| Compound | Space group | System | Method | Remark | Result |
|---|---|---|---|---|---|
| trigonal PbCd2STe2 | P3m1, trigonal | substitutional Hg impurity at the Cd site (HgCd) (next to 4 Te), 1 in 8 | PBEsol+D3 | doubtful: it includes the strain energy of another functional's geometry | ΔE_sub 0.49 eV |
| ZrMnPt2 | I4/mmm | (100) surface, 6.0 Å film | PBEsol | - | density of states within about 0.2 eV of the Fermi energy 0.950 states/eV per atom; spin polarisation of the electronic states near the Fermi level -21.56 %; maximum spin magnetic moment on a single atom 4.207 μB |
| hexagonal ordered Ge0.75Si0.25C | P-6m2, hexagonal | neutral Ge self-interstitial (Ge_i), 32-atom cell, from the pure elements | rVV10 | doubtful | E_form 1.69 eV |
| monoclinic La2NiTiO6 | P2_1/c, monoclinic | (010) face, 5.5 Å film | HSE06 | - | magnetic moment per atom 0.20 μB/atom |
| trigonal ordered Zr0.5Ti0.5As | P-3m1, trigonal | (11-20) face, 3.7 Å film | HSE06 | - | workfunction 4.75 eV |
| orthorhombic HfTi3Cr2Si4 | Amm2, orthorhombic | - | PBEsol | - | cell volume per atom 14.3 Å³ per atom |
| A15 Mo3Si | Pm-3n | Pt substituting for Si, 1 in 8 | r²SCAN | - | ΔE_sub 0.80 eV |
| trigonal Na2LiRhH6 | P-3m1, trigonal | neutral Li-on-Na antisite (LiNa), 60-atom cell, from the pure elements | HSE06 | doubtful: it includes the strain energy of another functional's geometry | E_form -0.07 eV |
| trigonal SrSiVBiO8 | P3, trigonal | - | evGW@r2SCAN | - | theoretical band-gap energy 3.76 eV |
| tetragonal TaPd | P4/nmm, tetragonal | substitutional Gd impurity at the Ta site (GdTa), 1 in 16 | r²SCAN | - | density of states within about 0.4 eV of the Fermi energy 0.486 states/eV per atom; spin polarisation of the electronic states near the Fermi level 0.05 %; net spin magnetic moment per cell 7.045 μB; maximum spin magnetic moment on a single atom 7.013 μB |
| HfVS2Se2 | - | neutral Hf vacancy (Vac_Hf) in a sheet, 36-atom cell | PBEsol | - | density of states within about 0.4 eV of the Fermi energy 0.392 states/eV per atom; spin polarisation of the electronic states near the Fermi level 4.27 %; net spin magnetic moment per cell 0.254 μB; maximum spin magnetic moment on a single atom 0.226 μB |
| monoclinic Mg4Co | C2/c, monoclinic | (001) face, 3.9 Å film | HSE06 | doubtful: it includes the strain energy of another functional's geometry | surface energy σ 0.83 J/m² |
| trigonal Sr3AuIn3Ge2 | P31m, trigonal | neutral Sr vacancy (VSr), 27-atom cell | HSE06 | - | density of states within about 0.4 eV of the Fermi energy 0.295 states/eV per atom |
| L10 CoPt | P4/mmm, tetragonal | substitutional Hf impurity at the Co site (HfCo), 1 in 16 | r²SCAN | - | ΔE_sub -2.61 eV |
| tetragonal cobalt distannide | I4/mcm, tetragonal | - | optB86b-vdW | - | density of states within about 0.4 eV of the Fermi energy 0.558 states/eV per atom |
| orthorhombic Ag2GeSbS4 | Pmn2_1, orthorhombic | substitutional Se impurity at the S site (SeS) (site 2 of 3), 1 in 16 | HSE06 | doubtful: the cells may differ in a second way, such as a distortion that only some of them made, so their differences needn't come from the stated change | ΔE_sub -0.41 eV |